Simulation summary

At the DD-r2SCANH level, Fr₂LaAgBr₆ (space group Fm3̄m, no. 225) shows a calculated widest gap in the density of states around E_F of 5.970 eV and a calculated E_LUMO − E_HOMO of 5.970 eV.
At the HSE06 level, InGa5As5Sb (space group Pm) shows a calculated widest gap in the density of states around E_F of 0.593 eV and a calculated E_LUMO − E_HOMO of 0.593 eV.